DFT results

0.5 ML O(3-fold hollow)/Mo(110)-(2×1), surface Mo atom (bonded to O and 10 Mo, and to S of the adsorbate; 1.1 Å below the adsorbate-free surface's top heavy atom) beside intact adsorbed PhSH, surface coverage 0.89 nm⁻² by PBEsol ΔSCF on r²SCAN+rVV10 geometries (remark: its lab check passed, but had no case like this) => Mo 3d5/2 core-level binding energy relative to E$_F$ (calibrated against one experimental peak) 228.04 eV, Mo 3d5/2 BE shift from the substrate signal 0.15 eV